DFT results

We ran r2SCAN+rVV10 on Fm-3m Ag(100) on Fm-3m MgSe(100) and found that its shortest distance across is 2.83 Å and its interface dipole is 0.650 eV.

When P63/mmc Mg(10-10) on I4/m Ga2Te5(101), fit 4 is calculated with r2SCAN+rVV10, the shortest distance across is 2.70 Å and the interface dipole is -0.806 eV.

When Si(111) covered by CdF2(111) is calculated with r2SCAN+rVV10, the shortest distance across is 1.68 Å.

We ran r2SCAN+rVV10 on Cu3PSe4(110) covered by Mg(10-10) and found that its shortest distance across is 2.58 Å and its interface dipole is -0.846 eV.

When Fm-3m Au(110) on R-3m KBiS2(10-14), fit 2 is calculated with r2SCAN+rVV10, the shortest distance across is 2.53 Å and the interface dipole is 1.50 eV.

When YScO3(100) covered by Al(110), lattice match 2 is calculated with r2SCAN+rVV10, the shortest distance across is 1.80 Å and the interface dipole is 1.12 eV.

We ran r2SCAN+rVV10 on P63/mmc C(0001) on R-3c RhF3(0001) and found that its shortest distance across is 2.23 Å and its interface dipole is -3.20 eV.

We ran r2SCAN+rVV10 on BaSb2O6(10-12) covered by Ni2In3(10-10) and found that its shortest distance across is 2.08 Å and its interface dipole is -0.301 eV.

When Zn2SiO4(11-20) covered by Mg(0001) is calculated with r2SCAN+rVV10, the shortest distance across is 2.00 Å and the interface dipole is -1.69 eV.

We ran r2SCAN+rVV10 on SiO2(100) (P4_32_12) covered by OsSb2(010) and found that its shortest distance across is 1.97 Å and its interface dipole is -2.75 eV.

We ran r2SCAN+rVV10 on AgInS2(101) covered by Mg(0001), lattice match 4 and found that its shortest distance across is 2.48 Å and its interface dipole is -0.933 eV.

We ran r2SCAN+rVV10 on MoSe2(0001) covered by Na(111) and found that its shortest distance across is 2.93 Å and its interface dipole is -1.74 eV.

When Im-3m Na(110) on Fm-3m SrF2(111) is calculated with r2SCAN+rVV10, the shortest distance across is 2.35 Å and the interface dipole is 1.23 eV.

We ran r2SCAN+rVV10 on SiSe2(010) covered by TiC(100) and found that its shortest distance across is 2.98 Å and its interface dipole is 0.548 eV.

We ran r2SCAN+rVV10 on cubic CdSe(110) covered by TaSb2(20-1) and found that its shortest distance across is 2.76 Å and its interface dipole is 0.0358 eV.

When C2/m Sr2Ru3O10(110) on P-4m2 InGaSb2(100) [zincblende (110)] is calculated with r2SCAN+rVV10, the shortest distance across is 1.78 Å and the interface dipole is 0.434 eV.

We ran r2SCAN+rVV10 on NaErS2(10-14) covered by Nb2GaC(0001) and found that its shortest distance across is 2.57 Å and its interface dipole is 1.89 eV.

When R-3m Sb2Te2Se(0001) on Fd-3m C(111) is calculated with r2SCAN+rVV10, the shortest distance across is 2.41 Å.

When Ba3Nb2O8(01-12) covered by Al(100) is calculated with r2SCAN+rVV10, the shortest distance across is 1.81 Å and the interface dipole is 2.04 eV.

We ran r2SCAN+rVV10 on K2PtCl4(111) covered by ZrN(100) and found that its shortest distance across is 2.57 Å and its interface dipole is -1.67 eV.

When AlF3(01-12) covered by SiO2(001) (I-42d) is calculated with r2SCAN+rVV10, the shortest distance across is 1.67 Å and the interface dipole is -0.598 eV.

When P21/m Bi2In4S9(001) on Fd-3m Si(100), fit 4 is calculated with r2SCAN+rVV10, the shortest distance across is 2.14 Å.

We ran r2SCAN+rVV10 on BiCuS2(001) covered by CuS(0001) and found that its shortest distance across is 2.23 Å.

When SiO2(100) (P4_12_12) covered by Sr3SiO(100) is calculated with r2SCAN+rVV10, the shortest distance across is 2.29 Å.